Computed values

amorphous In-Zn oxide (In:Zn = 5:1), O atom (of a hydroxyl; neighbours In at 2.26 Å (which has 5 O), In at 2.26 Å (6 O), In at 2.30 Å (5 O); H at 1.020 Å; 1.02 Å from the defect) at interstitial H (charge +1; as a hydroxyl; nearest metals In at 2.6 Å, In at 2.6 Å, In at 2.6 Å, In at 2.8 Å and Zn at 2.8 Å), 1 eV broadening, energy scale calibrated to ZnO's measured peak
functional: r2SCAN with half a core hole
remark: such values missed their lab check; a learned potential made the glass; includes a lasting rearrangement of the glass
E$_{onset}$ (O K-edge, σ = 0.25 Mb): 532.68 eV
O K-edge absorption centroid position in the 528–548 eV window: 539.75 eV
O K-edge XAS peak position (1st of 3 peaks): 534.0 eV
position of the 2nd of 3 oxygen K-edge absorption peaks: 537.2 eV
E$_{peak}$ (O K-edge absorption, peak 3 of 3): 540.4 eV

amorphous Ga-Zn oxide (Ga:Zn = 5:1), mean spectrum of 8 random O atoms, defect-free, quenched sample 6, 1 eV broadening, energy scale calibrated to ZnO's measured peak
functional: LAK with a full core hole on r2SCAN geometries
remark: such values missed their lab check; a learned potential made the glass
E$_{onset}$ (O K-edge, σ = 0.25 Mb): 532.57 eV
O K-edge absorption centroid position in the 528–548 eV window: 538.80 eV
energy position E$_{max}$ of the only O K-edge XAS maximum: 534.5 eV

reduced-density amorphous InGaZnO$_{4}$ (ρ = 4.75 g cm⁻³), O atom (neighbours Ga at 1.84 Å (which has 4 O), Zn at 1.94 Å (4 O), In at 2.12 Å (5 O)), non-defective cell, melt-quench realization 8, spectrum broadened by 1 eV, photon energies calibrated using the experimental ZnO peak
functional: LAK with a full core hole on r2SCAN geometries
remark: such values missed their lab check; a learned potential made the glass
E$_{onset}$ (O K-edge, σ = 0.25 Mb): 531.79 eV
O K-edge absorption centroid position in the 528–548 eV window: 538.53 eV
O K-edge XAS peak position (1st of 3 peaks): 533.2 eV
position of the 2nd of 3 oxygen K-edge absorption peaks: 537.6 eV
E$_{peak}$ (O K-edge absorption, peak 3 of 3): 545.8 eV

non-crystalline In-Ga oxide of metal composition In:Ga = 1:2, O atom (neighbours Ga at 1.88 Å (which has 4 O), Ga at 1.90 Å (4 O), Ga at 1.91 Å (4 O); 2.08 Å from the defect) at an O vacancy (charge +2; the missing O was bonded to 3 Ga; nearest metals Ga at 2.0 Å, Ga at 2.1 Å, Ga at 2.2 Å, In at 3.2 Å and Ga at 3.7 Å), 1 eV broadening, energies calibrated against the measured ZnO peak
functional: r2SCAN with half a core hole
remark: such values missed their lab check; a learned potential made the glass; includes a lasting rearrangement of the glass
E$_{onset}$ (O K-edge, σ = 0.25 Mb): 533.07 eV
O K-edge absorption centroid position in the 528–548 eV window: 539.26 eV
O K-edge XAS peak position (1st of 3 peaks): 535.3 eV
position of the 2nd of 3 oxygen K-edge absorption peaks: 537.8 eV
E$_{peak}$ (O K-edge absorption, peak 3 of 3): 546.1 eV

non-crystalline In-Ga oxide of metal composition In:Ga = 1:5, O atom (of a hydroxyl; neighbours Ga at 1.84 Å (which has 4 O), In at 2.15 Å (6 O); H at 0.987 Å; 0.99 Å from the defect) at interstitial H (charge +1; as a hydroxyl; nearest metals Ga at 2.2 Å, Ga at 2.5 Å, In at 2.6 Å, Ga at 2.8 Å and Ga at 3.0 Å), 1 eV broadening, energies calibrated against the measured ZnO peak
functional: LAK with a full core hole on r2SCAN geometries
remark: such values missed their lab check; a learned potential made the glass
E$_{onset}$ (O K-edge, σ = 0.25 Mb): 534.08 eV
O K-edge absorption centroid position in the 528–548 eV window: 539.69 eV
O K-edge XAS peak position (1st of 2 peaks): 536.1 eV
position of the 2nd of 2 oxygen K-edge absorption peaks: 537.9 eV

amorphous In-Zn oxide (In:Zn = 1:5), O atom (neighbours Zn at 1.89 Å (which has 4 O), Zn at 1.91 Å (4 O), Zn at 1.93 Å (4 O)), defect-free, quenched sample 1, 1 eV broadening, energy scale calibrated to ZnO's measured peak
functional: r2SCAN with half a core hole
remark: such values missed their lab check; a learned potential made the glass
E$_{onset}$ (O K-edge, σ = 0.25 Mb): 531.45 eV
O K-edge absorption centroid position in the 528–548 eV window: 538.70 eV
O K-edge XAS peak position (1st of 2 peaks): 534.3 eV
position of the 2nd of 2 oxygen K-edge absorption peaks: 541.8 eV

non-crystalline In-Zn oxide of metal composition In:Zn = 2:1, O atom (of a hydroxyl; neighbours In at 2.22 Å (which has 6 O), In at 2.25 Å (6 O), In at 2.37 Å (6 O); H at 0.983 Å; 0.98 Å from the defect) at interstitial H (charge +1; as a hydroxyl; nearest metals In at 2.7 Å, In at 2.8 Å, Zn at 2.8 Å, In at 2.9 Å and In at 3.1 Å), 1 eV broadening, energies calibrated against the measured ZnO peak
functional: r2SCAN with half a core hole
remark: such values missed their lab check; a learned potential made the glass
E$_{onset}$ (O K-edge, σ = 0.25 Mb): 533.64 eV
O K-edge absorption centroid position in the 528–548 eV window: 539.83 eV
O K-edge XAS peak position (1st of 2 peaks): 535.3 eV
position of the 2nd of 2 oxygen K-edge absorption peaks: 539.4 eV

amorphous indium gallium zinc oxide with an atomic ratio of In:Ga:Zn = 3:2:1, O atom (neighbours Ga at 1.86 Å (which has 4 O), In at 2.19 Å (6 O), In at 2.36 Å (6 O), In at 2.54 Å (6 O)), non-defective cell, melt-quench realization 8, spectrum broadened by 1 eV, photon energies calibrated using the experimental ZnO peak
functional: r2SCAN with a full core hole
remark: such values missed their lab check; a learned potential made the glass
E$_{onset}$ (O K-edge, σ = 0.25 Mb): 531.69 eV
O K-edge absorption centroid position in the 528–548 eV window: 538.16 eV
O K-edge XAS peak position (1st of 3 peaks): 533.9 eV
position of the 2nd of 3 oxygen K-edge absorption peaks: 536.6 eV
E$_{peak}$ (O K-edge absorption, peak 3 of 3): 544.8 eV

amorphous In-Ga-Zn oxide (In:Ga:Zn = 1:3:2), O atom (neighbours Ga at 1.83 Å (which has 4 O), Ga at 1.88 Å (4 O), Zn at 2.02 Å (4 O)), defect-free, quenched sample 5, 1 eV broadening, energy scale calibrated to ZnO's measured peak
functional: r2SCAN with a full core hole
remark: such values missed their lab check; a learned potential made the glass
E$_{onset}$ (O K-edge, σ = 0.25 Mb): 532.61 eV
O K-edge absorption centroid position in the 528–548 eV window: 538.79 eV
O K-edge XAS peak position (1st of 3 peaks): 534.6 eV
position of the 2nd of 3 oxygen K-edge absorption peaks: 537.0 eV
E$_{peak}$ (O K-edge absorption, peak 3 of 3): 543.7 eV

amorphous indium gallium zinc oxide with an atomic ratio of In:Ga:Zn = 2:3:1, O atom (neighbours Ga at 1.85 Å (which has 5 O), Ga at 2.08 Å (5 O), In at 2.22 Å (6 O)), non-defective cell, melt-quench realization 6, spectrum broadened by 1 eV, photon energies calibrated using the experimental ZnO peak
functional: r2SCAN with half a core hole
remark: such values missed their lab check; a learned potential made the glass
E$_{onset}$ (O K-edge, σ = 0.25 Mb): 531.48 eV
O K-edge absorption centroid position in the 528–548 eV window: 538.73 eV
O K-edge XAS peak position (1st of 3 peaks): 533.2 eV
position of the 2nd of 3 oxygen K-edge absorption peaks: 536.6 eV
E$_{peak}$ (O K-edge absorption, peak 3 of 3): 538.7 eV

non-crystalline In-Ga oxide of metal composition In:Ga = 2:1, O atom (neighbours In at 2.08 Å (which has 6 O), In at 2.11 Å (6 O), In at 2.26 Å (7 O)), non-defective cell, melt-quench realization 2, spectrum broadened by 1 eV, photon energies calibrated using the experimental ZnO peak
functional: r2SCAN with a full core hole
remark: such values missed their lab check; a learned potential made the glass
E$_{onset}$ (O K-edge, σ = 0.25 Mb): 531.23 eV
O K-edge absorption centroid position in the 528–548 eV window: 538.24 eV
O K-edge XAS peak position (1st of 4 peaks): 532.9 eV
position of the 2nd of 4 oxygen K-edge absorption peaks: 536.0 eV
E$_{peak}$ (O K-edge absorption, peak 3 of 4): 539.2 eV
O K-edge NEXAFS peak position (4th of 4): 546.3 eV